DFT results

Compound, Case, Theory, Remark, Minimum He ion energy needed to transfer the threshold recoil energy [eV], Minimum Ne ion energy needed to transfer the threshold recoil energy [eV], Minimum Ar ion energy needed to transfer the threshold recoil energy [eV], Minimum Kr ion energy needed to transfer the threshold recoil energy [eV], Minimum Xe ion energy needed to transfer the threshold recoil energy [eV], Lowest primary electron energy able to impart the threshold recoil [keV]
"Ge(100)-(2×1) where each dimer bears one OH on one atom and one H on the other, the OH all on the same side of the row", "recoil ejection of H from the surface, H recoil perpendicular to and away from the surface, site 0.66 Å below the outermost atom, 1 H–Ge surface bond, cell area 1.28 nm², 0 K", r2SCAN molecular dynamics, "this method missed its lab check on differences between elements' cohesive energies; from the kinematics of one elastic head-on hit from behind, so not a sputtering threshold", 5.01, 17.8, 33.5, 68.6, 106, 1.48
reconstructed amorphous InGaZnO4 with OH, "recoil ejection of H from the surface, topmost H, bonded to 1 surface O atom, initial velocity along the outward normal, 1.16 nm² supercell, T = 0 K", r2SCAN molecular dynamics, "not checked against measurements; a weaker kick sends it skimming sideways, and might free it in the end; a learned potential made the glass; from the kinematics of one elastic head-on hit from behind, so not a sputtering threshold", 9.17, 32.5, 61.4, 125, 195, 2.70
free monolayer of h-BN, "recoil ejection of B from the surface, recoil of the topmost B atom (3 B-N bonds to the surface) at 25° to the outward normal, random open azimuth, 4.06 nm² supercell at 0 K", r2SCAN molecular dynamics, "from the kinematics of one elastic head-on hit from behind, so not a sputtering threshold", 26.2, 22.7, 30.8, 51.0, 73.5, 93.3
"α-cristobalite SiO2(101) with 4.9 single silanols per nm², then modified (OH replaced by Cl: 1.2 per nm²)", "recoil ejection of Si from the surface, kick along the outward normal to the Si atom, which has 4 Si-O bonds to the surface and lies 2.77 Å below the highest atom, 1.63 nm² cell at 0 K", r2SCAN molecular dynamics, "not checked against measurements; it probably has to squeeze past another atom; from the kinematics of one elastic head-on hit from behind, so not a sputtering threshold", 68.0, 30.5, 30.6, 39.5, 51.1, 295
"Ru(0001), with a full layer of H in fcc hollows", "recoil ejection of Ru from the surface, Ru given momentum along the outward surface normal, 9 Ru-Ru and 3 Ru-H bonds to the rest of the surface, Δz = 1.04 Å below the highest atom, 1.01 nm² cell, 0 K", r2SCAN molecular dynamics, "this method missed its lab check on differences between elements' cohesive energies; it probably has to squeeze past another atom; from the kinematics of one elastic head-on hit from behind, so not a sputtering threshold", 57.2, 15.1, 10.3, 8.45, 8.52, 299